When Ba2Mg(BO3)2 (R-3m) (at a temperature of 300 K) is calculated with r2SCAN meta-GGA, the percentage ratio of third-order to harmonic forces under classical thermal sampling is 14, the % of heat-carrying phonon scattering from 4ph processes is 18 and the coherences' conductivity κC as a percentage of total lattice thermal conductivity is 11.